Simulation summary

## In-Ga-O in the amorphous phase (In:Ga at. ratio 1:2), O atom (bonded to 1 In and 2 Ga; 2.72 Å from the defect) at an O vacancy holding two H (charge +2; as one H on metal and a hydroxyl; the missing O was bonded to 3 Ga; nearest metals Ga at 1.8 Å, Ga at 2.3 Å, Ga at 2.7 Å, Ga at 3.0 Å and Ga at 3.0 Å)
LAK on r²SCAN geometries results
remark: such values missed their lab check; a learned potential made the glass
¹⁷O C_Q: 4.24 MHz